When a neutral V vacancy in TiVO4 (P1) (36-atom cell) is calculated with DFT-PBEsol, the mean radial displacement of the defect's first coordination shell (positive outward) is 0.157 Å and the largest displacement of a host atom is 0.351 Å.

When Vac_{B}[0] in Cr23C6-type Co₂₃B₆ (calculated in a cell of 29 atoms) is calculated with DFT-PBE, the mean radial displacement of the defect's first coordination shell (positive outward) is -0.045 Å and the largest displacement of a host atom is 0.057 Å.

When C_{N}[0] (site 1 of 2) in Ti₄CN₃ (Cmmm) (calculated in a cell of 32 atoms) is calculated with DFT-r2SCAN, the mean radial displacement of the defect's first coordination shell (positive outward) is -0.018 Å and the largest displacement of a host atom is 0.028 Å.

We ran DFT-PBE on Vac_{Hf}[0] in HfZr₂N₃ (I4/mmm) (calculated in a cell of 30 atoms) and found that its mean radial displacement of the defect's first coordination shell (positive outward) is 0.129 Å and its largest displacement of a host atom is 0.140 Å.